Simulation summary

compound	space group	method	result
C₄H₈N₁₀O₄	P2₁/c	r2SCAN+rVV10	electrons per atom (filled shells, N 2p) 3.1; band centre from the valence band top (filled shells, N 2p) -5.04 eV
Li₃CeCl₇	Cm	r2SCAN with spin–orbit coupling	valence spin splitting 6 meV; conduction spin splitting 17 meV; conduction spin splitting coefficient α 0.06 eV Å
HfTaC	P3m1	DFT-r2SCAN	mean Bader basin volume (Hf) 14.2 Å³; mean Bader basin volume (Ta) 18.2 Å³; mean Bader basin volume (C) 12.3 Å³
Pd₃PtGa₄	R3	DFT-r2SCAN	elastic constant (C15) 0.9 GPa